First-principles data

| compound | space group | system | method | remark | result |
|---|---|---|---|---|---|
| AsSb2Sn3 | I4/mmm | neutral missing antimony atom, periodic cell with 30 atoms | LDA | - | density of states within about 0.4 eV of the Fermi energy 0.481 states/eV per atom |
| Sc3ZrO | Pm-3m | neutral O vacancy, 35-atom cell | PBEsol | - | density of states within about 0.4 eV of the Fermi energy 1.192 states/eV per atom |
| GaRh2Sc4 | R-3m | - | r2SCAN | - | density of states within about 0.4 eV of the Fermi energy 0.549 states/eV per atom |
| Ni3C | R-3c | Re substituting for Ni, 1 in 24 | HISS | - | density of states within about 0.4 eV of the Fermi energy 0.288 states/eV per atom |
| Fe3O4 | I41/amd | iridium substituting for iron (6-fold site), 1/12 substitution | mBEEF | - | density of states within about 0.4 eV of the Fermi energy 0.471 states/eV per atom; spin polarization near E_F -98.20 %; net spin magnetic moment per cell 51 μ_B; max. atomic spin moment m_s 4.018 μ_B |
| Co6HfSi6Zr2 | I4/mmm | bismuth substituting for silicon (site 1 of 3), 4.17% Bi doping | HSE06 | - | density of states within about 0.4 eV of the Fermi energy 0.306 states/eV per atom |
| Au2NiZn | P4/mmm | neutral nitrogen interstitial defect, periodic cell with 32 atoms | optB86b-vdW | - | density of states within about 0.4 eV of the Fermi energy 0.426 states/eV per atom |
| Mn4RuW | F-43m | - | r2SCAN | doubtful: the average over energy may be far from the value at the Fermi level itself, and can even change the other way | density of states within about 0.4 eV of the Fermi energy 1.188 states/eV per atom |
| TeV3 | Pm-3n | - | LDA | - | density of states within about 0.4 eV of the Fermi energy 0.669 states/eV per atom |
| LaN2 | I4/mmm | - | PBEsol+D3(BJ) | - | density of states within about 0.4 eV of the Fermi energy 0.588 states/eV per atom |
| CrFeNi6 | P4/mmm | Pt substituting for Ni (next to 2 Cr, 2 Fe and 8 Ni), 1 in 24 | r²SCAN+rVV10 | - | density of states within about 0.4 eV of the Fermi energy 0.830 states/eV per atom; spin polarization near E_F 11.32 %; net spin magnetic moment per cell 38.38 μ_B; max. atomic spin moment m_s 3.231 μ_B |
| Mg4MnN8Ta3 | R-3m | fluorine substituting for nitrogen (next to 3 Mg and 3 Ta), 1/16 substitution | r2SCAN | - | density of states within about 0.4 eV of the Fermi energy 0.256 states/eV per atom; spin polarization near E_F 22.59 %; net spin magnetic moment per cell 9.676 μ_B; max. atomic spin moment m_s 3.984 μ_B |
| Fe4Mn2Ni5Pd | P2/m | cobalt substituting for manganese, 1/4 substitution | HSE12s | - | density of states within about 0.4 eV of the Fermi energy 0.290 states/eV per atom; spin polarization near E_F -40.62 %; net spin magnetic moment per cell 48.42 μ_B; max. atomic spin moment m_s 4.048 μ_B |
| CHf2N3Ti2 | R3m | neutral hafnium antisite on the titanium site (next to 6 N), periodic cell with 32 atoms | PBEsol | - | density of states within about 0.4 eV of the Fermi energy 0.314 states/eV per atom |
| CaRhZn | C2/m | - | r²SCAN+D3(BJ) | - | density of states within about 0.4 eV of the Fermi energy 0.522 states/eV per atom |
| Ga2MgTi | P4/mmm | neutral titanium antisite on the gallium site, periodic cell with 32 atoms | r2SCAN | - | density of states within about 0.4 eV of the Fermi energy 0.453 states/eV per atom |
| Au2Pt3 | P-3m1 | - | rMS-RPBEl | - | density of states within about 0.4 eV of the Fermi energy 0.959 states/eV per atom |
| B2Cu5Pd5 | F-43m | carbon substituting for boron, 1/4 substitution | HSE06 | - | density of states within about 0.4 eV of the Fermi energy 0.219 states/eV per atom |
| S4Sn3Te4Ti | C2 | - | HSE06 | - | density of states within about 0.4 eV of the Fermi energy 0.232 states/eV per atom |
| Au3P7Sn | P21/m | antimony substituting for tin, 1/4 substitution | PBEsol | - | density of states within about 0.4 eV of the Fermi energy 0.131 states/eV per atom |
| AgAs4GeSn2 | I-42m | - | r²SCAN+rVV10 | - | density of states within about 0.4 eV of the Fermi energy 0.342 states/eV per atom |
| Co7Rh4Ru3 | P3m1 | manganese substituting for cobalt (site 1 of 7), 14.3% Mn doping | PBEsol | - | density of states within about 0.4 eV of the Fermi energy 1.209 states/eV per atom; spin polarization near E_F -3.62 %; net spin magnetic moment per cell 7.601 μ_B; max. atomic spin moment m_s 1.685 μ_B |
| NbO8TiV2 | Pm | sulfur substituting for oxygen (site 4 of 8), 1/16 substitution | SOGGA11 | - | density of states within about 0.4 eV of the Fermi energy 0.321 states/eV per atom; spin polarization near E_F 41.16 %; net spin magnetic moment per cell 4.556 μ_B; max. atomic spin moment m_s 1.228 μ_B |
| Al4C6Hf2Zr | R-3m | neutral zirconium antisite on the hafnium site, periodic cell with 52 atoms | PBEsol | doubtful | density of states within about 0.4 eV of the Fermi energy 0.139 states/eV per atom |